InCu2Hf, slab cut parallel to the (110) plane, about 9 Å thick, with gold in place of the outermost copper
functional: r²SCAN
near-Fermi-level density of states (DOS, window half-width ≈ 0.2 eV): 0.543 states/eV per atom

AuPt2Te3(0001) [#164], 15.3 Å slab
functional: r²SCAN
near-Fermi-level density of states (DOS, window half-width ≈ 0.2 eV): 0.288 states/eV per atom

In6MgCa2, slab cut parallel to the (10-10) plane, ~11 Å thick, indexed on the ordered crystal's axes
functional: optB88-vdW
near-Fermi-level density of states (DOS, window half-width ≈ 0.2 eV): 0.399 states/eV per atom

Al2YbGe2 [#164]
functional: MGGAC
near-Fermi-level density of states (DOS, window half-width ≈ 0.2 eV): 0.048 states/eV per atom

TaW2 [C2/m], (001) surface, 18.2 Å film
functional: PBEsol
near-Fermi-level density of states (DOS, window half-width ≈ 0.2 eV): 0.597 states/eV per atom

AlFe2Mo [#225]
functional: LDA
remark: not the ground state
near-Fermi-level density of states (DOS, window half-width ≈ 0.2 eV): 1.074 states/eV per atom
mean Fermi velocity ⟨v_F⟩: 1.747 10⁵ m/s
spin polarization near the Fermi level: 58.18 %
largest on-site spin moment: 0.366 μ_B

Zr4Mg5 [#139]
functional: rMS-RPBEl
near-Fermi-level density of states (DOS, window half-width ≈ 0.2 eV): 0.656 states/eV per atom

IrW(110) [#123], 5.8 Å slab
functional: WC
near-Fermi-level density of states (DOS, window half-width ≈ 0.2 eV): 1.005 states/eV per atom

CaCrO3 [Pnma], (001) surface, 10.5 Å film
functional: r²SCAN
remark: not the ground state
near-Fermi-level density of states (DOS, window half-width ≈ 0.2 eV): 0.399 states/eV per atom
spin polarization near the Fermi level: 100 %
largest on-site spin moment: 1.990 μ_B

Zr5NO2(110) [#15], 9.8 Å slab
functional: HSE06
near-Fermi-level density of states (DOS, window half-width ≈ 0.2 eV): 0.442 states/eV per atom

L21 AlCu2Ti(110), 4.2 Å slab
functional: PBEsol
near-Fermi-level density of states (DOS, window half-width ≈ 0.2 eV): 0.885 states/eV per atom

AgGeSiP3(010) [#8], 5.6 Å slab
functional: r2SCAN+SOC
near-Fermi-level density of states (DOS, window half-width ≈ 0.2 eV): 0.366 states/eV per atom